Calculated properties

At the PBEsol level, Re substituting for Mo at the Σ3 (111)[1-10] symmetric tilt grain boundary in bcc Mo (one Re atom per 0.17 nm² of boundary, pulled along its normal at 0 K with the lateral lattice held, 30-site bicrystal 4.5 Å across at its narrowest with boundaries 14 Å apart, strain counted from the clean bicrystal's length, tension positive) (remark: not fully relaxed) shows an axial stress at an applied strain of 18.75% of 24.0 GPa, an axial stress at an applied strain of 19.5% of 24.2 GPa and an axial stress at an applied strain of 21% of 26.2 GPa. At the r2SCAN level, the Σ11 (113)[1-10] symmetric tilt grain boundary in fcc Cu (pulled along its normal at 0 K with the lateral lattice held, 22-site bicrystal 2.5 Å across at its narrowest with boundaries 12 Å apart, 450 eV cutoff, strain counted from the clean bicrystal's length, tension positive) (remark: not fully relaxed) shows an axial stress at an applied strain of 21.75% of 15.6 GPa, an axial stress at an applied strain of 22.5% of 15.2 GPa and an axial stress at an applied strain of 24% of 15.3 GPa. At the PBEsol level, the Σ3 (111)[1-10] symmetric tilt grain boundary in bcc W (elongated normal to the grain boundary at 0 K with transverse dimensions constrained, 30-site bicrystal of least width 4.5 Å, boundaries separated by 14 Å, 450 eV plane-wave cutoff, strain based on the clean bicrystal's length, positive values tensile) shows an axial stress at an applied strain of 0% of 0.5 GPa, an axial stress at an applied strain of 3% of 11.7 GPa, an axial stress at an applied strain of 6% of 21.3 GPa, an axial stress at an applied strain of 9% of 29.3 GPa, an axial stress at an applied strain of 12% of 35.2 GPa and an axial stress at an applied strain of 15% of 39.6 GPa. According to PBEsol, a perfect crystal of fcc Ir (uniaxial tensile strain perpendicular to (111) at 0 K, no Poisson contraction or shear, minimal cell precluding slip, positive in tension) has an axial stress at an applied strain of 0% of 0.3 GPa, an axial stress at an applied strain of 3% of 20.0 GPa, an axial stress at an applied strain of 6% of 34.6 GPa, an axial stress at an applied strain of 9% of 45.0 GPa, an axial stress at an applied strain of 12% of 51.8 GPa and an axial stress at an applied strain of 15% of 55.3 GPa.